{"formula": "RbSrTiBr6", "sg": "#9", "xc": "HSE06", "calculated band gap E_g [eV]": 2.63}
{"formula": "Ga4VO8", "sg": "#12", "xc": "HSE06", "calculated smallest valence-to-conduction band separation at the same k-point [eV]": 3.19}
{"formula": "LiPaNpO6", "sg": "#163", "xc": "r2SCAN shifted to the HSE06 gap", "optical absorption edge at 1 μm⁻¹ (direct transitions only) [eV]": 3.65, "calculated absorption threshold measured from the band-gap energy [eV]": 0.14, "optical absorption edge at 10 μm⁻¹ (direct transitions only) [eV]": 4.10, "589 nm absorption coefficient due to k-conserving transitions [per μm]": 0.00, "limiting efficiency of a 0.5-micrometre-thick solar cell based on the direct absorption spectrum [%]": 0.4}
{"formula": "ZrV2Ga2", "sg": "#139", "xc": "r2SCAN", "maximum ρλ over the transport axes [×10⁻¹⁶ Ω m²]": 23.0}
{"formula": "AlGeSe3", "sg": "#162", "xc": "r2SCAN+rVV10", "calculated band gap E_g [eV]": 1.68}
{"formula": "Yb5Sn3", "sg": "#140", "xc": "r2SCAN", "first-neighbor distance r(Sn–Sn) [angstrom]": 2.91, "d_NN(Yb–Sn) [angstrom]": 3.14}
{"formula": "NaLi3MnN3", "sg": "#148", "xc": "r2SCAN", "main component V_zz of the EFG tensor at Na [×10²¹ V/m²]": -0.24, "asymmetry parameter of the electric field gradient at Na": 0.00, "magnitude of the Na quadrupole coupling constant [MHz]": 0.611, "maximum sodium nuclear quadrupole resonance (NQR) frequency [MHz]": 0.306, "main component V_zz of the EFG tensor at Li [×10²¹ V/m²]": -0.14, "asymmetry parameter of the electric field gradient at Li": 0.51}
{"formula": "Lu(CO3)(OH)", "sg": "P212121", "xc": "r2SCAN", "average atomic basin volume of lutetium from Bader analysis [Å^3]": 11.6, "average atomic basin volume of hydrogen from Bader analysis [Å^3]": 2.4, "average atomic basin volume of carbon from Bader analysis [Å^3]": 2.8, "average atomic basin volume of oxygen from Bader analysis [Å^3]": 13.2}
{"formula": "BaCaRu2Ge2", "sg": "P4mm", "xc": "r2SCAN", "mean Bader effective charge Q_B of Ba [e]": 1.13, "mean Bader effective charge Q_B of Ca [e]": 1.31, "mean Bader effective charge Q_B of Ru [e]": -0.64, "mean Bader effective charge Q_B of Ge [e]": -0.58}
{"formula": "MgZr2Pd3", "sg": "#164", "xc": "r2SCAN", "bare Drude plasma energy [eV]": 3.73, "unscreened plasma energy (minimum over polarisation directions) [eV]": 3.65, "ħω of the lowest plasmon [eV]": 12.13, "Q_LSP (−ε′/ε″) at 633 nm": 0.28, "solar absorptance of an opaque sample [%]": 39, "visible transmittance T_vis at a film thickness of 10 nm [%]": 40}
{"formula": "(NH4)2SnCl6", "sg": "Fm-3m", "xc": "r2SCAN+rVV10", "tin 5p occupation number per atom": 1.1, "occupied Sn 5p band center relative to the valence band maximum [eV]": -3.12, "chlorine 3p occupation number per atom": 5.5, "occupied Cl 3p band center relative to the valence band maximum [eV]": -1.31}
{"formula": "Li2LaTa2O7", "sg": "#139", "xc": "r2SCAN", "average atomic basin volume of lithium from Bader analysis [Å^3]": 3.3, "average atomic basin volume of lanthanum from Bader analysis [Å^3]": 17.5, "average atomic basin volume of tantalum from Bader analysis [Å^3]": 9.6, "average atomic basin volume of oxygen from Bader analysis [Å^3]": 14.4}
{"formula": "SrMgGe3", "sg": "Cmcm", "xc": "r2SCAN", "mean Bader effective charge Q_B of Sr [e]": 1.38, "mean Bader effective charge Q_B of Mg [e]": 1.57, "mean Bader effective charge Q_B of Ge [e]": -0.99}
{"formula": "Ta4NiPt", "sg": "P4/mcc", "xc": "r2SCAN", "calculated band gap with SOC [eV]": 0.00}
{"formula": "K3ReO4", "sg": "#121", "xc": "r2SCAN", "mean Bader effective charge Q_B of K [e]": 0.85, "mean Bader effective charge Q_B of Re [e]": 2.13, "mean Bader effective charge Q_B of O [e]": -1.17}
{"formula": "La4SbP2O", "sg": "#63", "xc": "r2SCAN+rVV10", "E_f [eV per atom]": -2.08}
{"formula": "RbMnPuBr6", "sg": "#163", "xc": "HSE06", "maximum magnitude of the atomic-sphere moment μ(Pu) [μ_B]": 4.79, "maximum magnitude of the atomic-sphere moment μ(Mn) [μ_B]": 4.57}
{"formula": "Hf2TaZn", "sg": "#123", "xc": "r2SCAN", "bare Drude plasma energy [eV]": 5.00, "unscreened plasma energy (minimum over polarisation directions) [eV]": 2.72, "ħω of the lowest plasmon [eV]": 18.03, "solar absorptance of an opaque sample [%]": 43, "visible transmittance T_vis at a film thickness of 10 nm [%]": 23, "bandwidth of hyperbolic dispersion [eV]": 0.00}
{"formula": "K3Na(NO3)2", "sg": "#164", "xc": "r2SCAN", "E_f [eV per atom]": -1.06}
{"formula": "Ca2Au3Zn", "sg": "#8", "xc": "r2SCAN", "DOS at E_F [per eV per atom]": 0.41}
{"formula": "TlBaPb2Cl8", "sg": "#47", "xc": "r2SCAN+rVV10", "E above hull [meV atom⁻¹]": 89, "energy of cohesion [eV per atom]": 3.44, "density [g/cc]": 4.99, "ΔH_f (incl. SOC) [eV per atom]": -1.595}
{"formula": "ScIrZn", "sg": "#63", "xc": "r2SCAN", "C44 [GPa]": 55.3, "C55 [GPa]": 75.3, "C66 [GPa]": 53.5}
{"formula": "Cs2PbNb6Cl18", "sg": "#148", "xc": "r2SCAN+rVV10", "cesium 5p occupation number per atom": 6.0, "occupied Cs 5p band center relative to the valence band maximum [eV]": -8.32, "lead 6s occupation number per atom": 2.0, "occupied Pb 6s band center relative to the valence band maximum [eV]": -7.38, "lead 6p occupation number per atom": 1.2, "niobium 4d occupation number per atom": 3.8}
{"formula": "NaLi2TiCl6", "sg": "#1", "xc": "HSE06", "calculated band gap E_g [eV]": 2.74}